r2SCAN+rVV10 predicts that Nb₁₇Se₃S₄ [P4mm] has a formation energy of -0.56 eV/atom. r2SCAN gives CaSi4O9 [C2] a volume of 10.6 Å³/atom. r2SCAN predicts that RbGa3O5 [Pbcm] has a density of 5.70 g/cm³, an energy above competing phases of 17 meV/atom and a cohesive energy of 4.65 eV/atom. r2SCAN predicts that HgSi₂O₄ [F4̄3m] has a volume of 15.0 Å³/atom. r2SCAN gives CdSrB₈O₁₄ [Pm] an energy above competing phases of 20 meV/atom. r2SCAN+rVV10 predicts that In₄MgTe₄ [P3̄m1] has a shear modulus of 22 GPa and a Young's modulus of 57 GPa. r2SCAN+rVV10 gives MgSr₂N₂ [I4/m] a net magnetic moment of 0.00 μB/atom. RPBE gives the (010) Au₄Pd₂ZrHf surface [P2/c] an adsorption energy of H by RPBE of -0.01 eV. r2SCAN+rVV10 predicts that Y2C3Te [C2/m] has a density of 4.18 g/cm³, an energy above competing phases of 257 meV/atom and a cohesive energy of 6.27 eV/atom. r2SCAN predicts that CaHfAs2 [R-3m] has a shear modulus of 55 GPa and a Young's modulus of 133 GPa. r2SCAN gives the (331) surface of NbTcOsAl [F-43m] a surface energy of 2.92 J/m2. r2SCAN predicts that ZrGaCl [P4/nmm] has a net magnetic moment of 0.00 μB/atom. r2SCAN+rVV10 gives GaInCs₂TeS₃ [C2/c] a volume of 33.0 Å³/atom. r2SCAN+rVV10 gives the (131) Mg₂K₃SbO₆ surface [C2/m] a semilocal ionisation energy of 4.54 eV and a semilocal electron affinity of 0.51 eV. r2SCAN predicts that Mo₂ZnO₇ [P2₁] has an electronic permittivity of 3.13, a lowest optical vibration at Γ of 21 cm⁻¹ and a highest vibration at Γ, with the longitudinal shift of 996 cm⁻¹. derived from HSE06, and from the study of doping limits (r2SCAN, against HSE06's band edges) predicts that Zn₃CdO₄ [P3m1] has a span between the two doping limits of 3.18 eV.